Simulation summary

HSE06 on r2SCAN geometries predicts that InP:S (F-43m, N_S = 7.3×10²⁰ cm⁻³, 3.7% of P sites) (neutral dopants in a periodic supercell, lattice constants fixed at the undoped r2SCAN+rVV10 values, without SOC) (remark: not checked against measurements) has a Fermi-surface band velocity as a fraction of the undoped band's, corrected for folding by the dopant superlattice of 0.98, a spectral weight of the unfolded band at the Fermi surface of 94 %, a S contribution to the band at the Fermi level of 4.9 % and a projected weight of the undoped band on the atom to be replaced, at the Fermi surface of 1.5 %.
HSE06 on r2SCAN geometries gives 4H-SiC (space group P6₃mc) in which P replaces 2.08% of the C atoms (1.0×10²¹ cm⁻³) (periodically repeated neutral dopants, h site coordinated by 4 Si, r2SCAN lattice constants of the pristine host, site symmetry 3m, no SOC) (remark: not checked against measurements; another form is close in energy, and other methods may prefer it) a Fermi-surface band velocity as a fraction of the undoped band's, corrected for folding by the dopant superlattice of 0.98, a spectral weight of the unfolded band at the Fermi surface of 97 %, a P contribution to the band at the Fermi level of 2.7 % and a projected weight of the undoped band on the atom to be replaced, at the Fermi surface of 0.4 %.
TASK on r2SCAN geometries gives InGaZnO$_{4}$:Sb (R3m) at a doping concentration of 7.7×10²⁰ cm⁻³ (6.25% of Zn replaced) (gallium and zinc occupying different crystal layers, neutral dopant superlattice, r2SCAN cell parameters of the undoped host, site symmetry m (C$_{s}$), SOC excluded) (remark: not checked against measurements) a Fermi-surface band velocity as a fraction of the undoped band's, corrected for folding by the dopant superlattice of 0.90, a spectral weight of the unfolded band at the Fermi surface of 91 %, a Sb contribution to the band at the Fermi level of 1.7 % and a projected weight of the undoped band on the atom to be replaced, at the Fermi surface of 0.5 %.
r²SCAN predicts that GaN (space group P63mc) with 2.08% Se occupancy of the N sites (9.2×10²⁰ Se atoms per cm³) (neutral dopants arranged periodically, fixed undoped r2SCAN cell, without spin-orbit interaction) (remark: not checked against measurements) has a Fermi-surface band velocity as a fraction of the undoped band's, corrected for folding by the dopant superlattice of 0.99, a spectral weight of the unfolded band at the Fermi surface of 95 %, a Se contribution to the band at the Fermi level of 0.6 % and a projected weight of the undoped band on the atom to be replaced, at the Fermi surface of 1.4 %.
HSE06 on r2SCAN geometries gives 4H-SiC (space group P6₃mc) in which N replaces 2.78% of the C atoms (1.3×10²¹ cm⁻³) (periodically repeated neutral dopants, h site coordinated by 4 Si, r2SCAN lattice constants of the pristine host, site symmetry 3m, no SOC) (remark: not checked against measurements; another form is close in energy, and other methods may prefer it) a Fermi-surface band velocity as a fraction of the undoped band's, corrected for folding by the dopant superlattice of 0.97, a spectral weight of the unfolded band at the Fermi surface of 93 %, a N contribution to the band at the Fermi level of 2.3 % and a projected weight of the undoped band on the atom to be replaced, at the Fermi surface of 0.7 %.
HSE06 on r2SCAN geometries gives β-Ga$_{2}$O$_{3}$ (C2/m) with substitutional Br_O at a concentration of 3.2×10²¹ cm⁻³ (5.56% of O sites) (periodic array of neutral dopants, site beside 3 Ga (1 of them tetrahedral), at the undoped r2SCAN lattice, no spin-orbit coupling) (remark: not checked against measurements; forms that distort the whole host were lower) a Fermi-surface band velocity as a fraction of the undoped band's, corrected for folding by the dopant superlattice of 0.95, a spectral weight of the unfolded band at the Fermi surface of 75 %, a Br contribution to the band at the Fermi level of 2.2 % and a projected weight of the undoped band on the atom to be replaced, at the Fermi surface of 3.2 %.
HSE06 on r2SCAN geometries gives SiGe:Sb (F-43m, N_Sb = 8.7×10²⁰ cm⁻³, 3.7% of Ge sites) (neutral dopants arranged periodically in an ordered alloy, fixed undoped r2SCAN cell, without spin-orbit interaction) (remark: not checked against measurements) a Fermi-surface band velocity as a fraction of the undoped band's, corrected for folding by the dopant superlattice of 1.01, a spectral weight of the unfolded band at the Fermi surface of 99 %, a Sb contribution to the band at the Fermi level of 5.0 % and a projected weight of the undoped band on the atom to be replaced, at the Fermi surface of 2.0 %.
LAK on r2SCAN+rVV10 geometries gives 2H-WS$_{2}$ (P63/mmc) with a substitutional As_S density of 5.7×10²⁰ cm⁻³ (1.56% of the S sublattice) (layered bulk, periodic dopants (q = 0), undoped r2SCAN+rVV10 cell, w/o SOC) (remark: not checked against measurements) a Fermi-surface band velocity as a fraction of the undoped band's, corrected for folding by the dopant superlattice of 0.96, a spectral weight of the unfolded band at the Fermi surface of 88 %, an As contribution to the band at the Fermi level of 2.8 % and a projected weight of the undoped band on the atom to be replaced, at the Fermi surface of 0.5 %.
TASK on r2SCAN geometries predicts that SiGe (F-43m) with Ga on 0.926% of the Si sites (2.2×10²⁰ cm⁻³) (ordered alloy, periodic array of neutral dopants, at the undoped r2SCAN lattice, no spin-orbit coupling) (remark: not checked against measurements) has a Fermi-surface band velocity as a fraction of the undoped band's, corrected for folding by the dopant superlattice of 0.99, a spectral weight of the unfolded band at the Fermi surface of 94 %, a Ga contribution to the band at the Fermi level of 1.7 % and a projected weight of the undoped band on the atom to be replaced, at the Fermi surface of 0.4 %.
TASK on r2SCAN geometries predicts that ZnO (space group P63mc) with 2.08% Ta occupancy of the Zn sites (8.8×10²⁰ Ta atoms per cm³) (neutral dopant in a 3m configuration, repeated periodically, cell clamped at the dopant-free r2SCAN lattice, SO coupling ignored) (remark: not checked against measurements) has a Fermi-surface band velocity as a fraction of the undoped band's, corrected for folding by the dopant superlattice of 0.85, a spectral weight of the unfolded band at the Fermi surface of 74 %, a Ta contribution to the band at the Fermi level of 2.3 % and a projected weight of the undoped band on the atom to be replaced, at the Fermi surface of 1.0 %.
TASK on r2SCAN geometries gives Si (Fd-3m) doped with 1.85 at.% substitutional Sn (9.2×10²⁰ cm⁻³) (neutral dopants arranged periodically, fixed undoped r2SCAN cell, without spin-orbit interaction) (remark: not checked against measurements) a conduction electron group velocity as a fraction of the undoped band's at the filling level for one electron per dopant atom, corrected for folding by the dopant superlattice of 1, a Bloch character of the unfolded conduction band at the filling level for one electron per dopant atom of 98 %, a Sn-projected weight of the conduction band at the E$_{F}$ expected for one electron per dopant of 2.1 % and a site-projected conduction-band weight (replaced atom, before doping, at the level reached with one electron per dopant) of 1.9 %.
LAK on r2SCAN geometries predicts that ZnO (P63mc) with F on 1.39% of the O sites (5.9×10²⁰ cm⁻³) (periodic array of neutral dopants, at the undoped r2SCAN lattice, no spin-orbit coupling) (remark: not checked against measurements) has a Fermi-surface band velocity as a fraction of the undoped band's, corrected for folding by the dopant superlattice of 0.99, a spectral weight of the unfolded band at the Fermi surface of 98 %, a F contribution to the band at the Fermi level of 0.5 % and a projected weight of the undoped band on the atom to be replaced, at the Fermi surface of 0.7 %.